{"compound": "borophosphosilicate glass (Si28B6P4O75, B:P:Si = 3:2:14)", "system": "reaction P-O + HF → P-F + H-O of one molecule with one P-O bond, at one 1.56 Å bond picked as typical, with the attacked P bonded to 4 O, and the leaving O to 1 P and 1 Si at an angle of 151° to the bond", "method": "transition-state theory on r2SCAN+rVV10", "remark": "not checked against measurements; the glass is a bond-switching model; other bonds change too; the highest of 3 saddles; the H passes by way of another atom; a higher saddle may lie on the way; no tunnelling or back reaction", "base-10 logarithm of the ZPE-inclusive rate prefactor in s⁻¹ at 25 °C": 12.2, "log10 of the first-order rate constant in s⁻¹ at 400 °C for a molecule adjacent to the bond": 1.5, "decadic logarithm of the rate in s⁻¹, normalised per bond, with the dissolved molecules in equilibrium with 1 bar of gas at 400 °C": -1.4, "base-10 logarithm of the ZPE-inclusive rate prefactor in s⁻¹ at 400 °C": 12.0, "log10 of the first-order rate constant in s⁻¹ at 900 °C for a molecule adjacent to the bond": 5.8, "decadic logarithm of the rate in s⁻¹, normalised per bond, with the dissolved molecules in equilibrium with 1 bar of gas at 900 °C": 1.4}
{"compound": "amorphous hydrogenated silicon carbonitride (a-SiCN:H) containing 39 at.% hydrogen (Si36N22C28H54 model)", "system": "reaction Si-N + H2O → Si-OH + H-N of one molecule with one Si-N bond, at one 1.72 Å bond picked as typical, with the attacked Si bonded to 4 N, and the leaving N to 3 Si at angles of 120° and 127° to the bond", "method": "transition-state theory on r2SCAN+rVV10", "remark": "not checked against measurements; the glass is a bond-switching model; other bonds change too; the attacked bond doesn't fully break; no tunnelling or back reaction", "base-10 logarithm of the ZPE-inclusive rate prefactor in s⁻¹ at 25 °C": 11.9, "log10 of the first-order rate constant in s⁻¹ at 400 °C for a molecule adjacent to the bond": -2.6, "decadic logarithm of the rate in s⁻¹, normalised per bond, with the dissolved molecules in equilibrium with 1 bar of gas at 400 °C": -6.2, "base-10 logarithm of the ZPE-inclusive rate prefactor in s⁻¹ at 400 °C": 11.0, "log10 of the first-order rate constant in s⁻¹ at 900 °C for a molecule adjacent to the bond": 2.8, "decadic logarithm of the rate in s⁻¹, normalised per bond, with the dissolved molecules in equilibrium with 1 bar of gas at 900 °C": -1.6}
{"compound": "a-Si2N2O", "system": "reaction Si-N + H2 → Si-H + H-N of one molecule with one Si-N bond, at one 1.73 Å bond picked as typical, with the attacked Si bonded to 1 O and 3 N, and the leaving N to 3 Si at angles of 86° and 119° to the bond", "method": "transition-state theory on r2SCAN+rVV10", "remark": "not checked against measurements; a learned potential made the glass; other bonds change too; the highest of 3 saddles; rough, as the saddle's unstable mode wasn't resolved; the attacked bond doesn't fully break; no tunnelling or back reaction", "base-10 logarithm of the ZPE-inclusive rate prefactor in s⁻¹ at 25 °C": 11.0, "log10 of the first-order rate constant in s⁻¹ at 400 °C for a molecule adjacent to the bond": -2.4, "decadic logarithm of the rate in s⁻¹, normalised per bond, with the dissolved molecules in equilibrium with 1 bar of gas at 400 °C": -16.2, "base-10 logarithm of the ZPE-inclusive rate prefactor in s⁻¹ at 400 °C": 11.7, "log10 of the first-order rate constant in s⁻¹ at 900 °C for a molecule adjacent to the bond": 3.7, "decadic logarithm of the rate in s⁻¹, normalised per bond, with the dissolved molecules in equilibrium with 1 bar of gas at 900 °C": -6.7}
{"compound": "P-doped amorphous SiO2 (PSG) with eight Si atoms for every P atom (simulation cell Si32P4O74)", "system": "reaction P-O + H2 → P-H + H-O of one molecule with one P-O bond, at one 1.58 Å bond picked for a low transition state, with the attacked P bonded to 4 O, and the leaving O to 1 P and 1 Si at an angle of 143° to the bond", "method": "transition-state theory on r2SCAN+rVV10", "remark": "not checked against measurements; the glass is a bond-switching model; the highest of 2 saddles; the H passes by way of another atom; a higher saddle may lie on the way; no tunnelling or back reaction", "base-10 logarithm of the ZPE-inclusive rate prefactor in s⁻¹ at 25 °C": 11.8, "log10 of the first-order rate constant in s⁻¹ at 400 °C for a molecule adjacent to the bond": -4.0, "decadic logarithm of the rate in s⁻¹, normalised per bond, with the dissolved molecules in equilibrium with 1 bar of gas at 400 °C": -9.3, "base-10 logarithm of the ZPE-inclusive rate prefactor in s⁻¹ at 400 °C": 11.5, "log10 of the first-order rate constant in s⁻¹ at 900 °C for a molecule adjacent to the bond": 2.4, "decadic logarithm of the rate in s⁻¹, normalised per bond, with the dissolved molecules in equilibrium with 1 bar of gas at 900 °C": -2.6}
{"compound": "porous organosilicate glass (SiCOH) with a CH3:Si ratio of 2:3 (Si27C18O45H54 model)", "system": "reaction Si-CH3 + NH3 → Si-NH2 + CH4 of one molecule with one Si-CH3 bond, at one 1.84 Å bond picked as typical, with the attacked Si bonded to 3 O and 1 C, and the leaving C to 3 H and 1 Si at angles of 109°, 111° and 112° to the bond", "method": "transition-state theory on r2SCAN+rVV10", "remark": "not checked against measurements; the glass is a bond-switching model; no tunnelling or back reaction", "base-10 logarithm of the ZPE-inclusive rate prefactor in s⁻¹ at 900 °C": 11.3}
{"compound": "hydrogenated amorphous silicon carbide (SiC:H) with 42% H (modelled as Si40C44H60)", "system": "reaction Si-Si + H2 → Si-H + H-Si of one molecule with one Si-Si bond, at one 2.29 Å bond picked for a low transition state, with the attacked Si bonded to 2 C and 2 Si, and the leaving Si to 1 H, 2 C and 1 Si at angles of 94°, 107° and 116° to the bond", "method": "transition-state theory on r2SCAN+rVV10", "remark": "not checked against measurements; the glass is a bond-switching model; other bonds change too; no tunnelling or back reaction", "base-10 logarithm of the ZPE-inclusive rate prefactor in s⁻¹ at 900 °C": 11.9}
{"compound": "amorphous SiN:H containing 20 at.% hydrogen (modeled as Si44N62H26)", "system": "reaction Si-H + H2O → Si-OH + H2 of one molecule with one Si-H bond, at one 1.47 Å bond picked as typical, with the attacked Si bonded to 1 H and 3 N, and the leaving H to 1 Si", "method": "transition-state theory on r2SCAN+rVV10", "remark": "not checked against measurements; the glass is a bond-switching model; no tunnelling or back reaction", "base-10 logarithm of the ZPE-inclusive rate prefactor in s⁻¹ at 900 °C": 13.1}
{"compound": "amorphous SiO2 (densified)", "system": "reaction Si-O + H2O → Si-OH + H-O of one molecule with one Si-O bond, at one 1.62 Å bond picked for a low transition state, with the attacked Si bonded to 4 O, and the leaving O to 2 Si at an angle of 138° to the bond", "method": "transition-state theory on r2SCAN+rVV10", "remark": "not checked against measurements; the glass is a bond-switching model; no tunnelling or back reaction", "base-10 logarithm of the ZPE-inclusive rate prefactor in s⁻¹ at 25 °C": 15.0, "log10 of the first-order rate constant in s⁻¹ at 400 °C for a molecule adjacent to the bond": 8.3, "decadic logarithm of the rate in s⁻¹, normalised per bond, with the dissolved molecules in equilibrium with 1 bar of gas at 400 °C": 2.8, "base-10 logarithm of the ZPE-inclusive rate prefactor in s⁻¹ at 400 °C": 14.0, "log10 of the first-order rate constant in s⁻¹ at 900 °C for a molecule adjacent to the bond": 10.4, "decadic logarithm of the rate in s⁻¹, normalised per bond, with the dissolved molecules in equilibrium with 1 bar of gas at 900 °C": 3.7}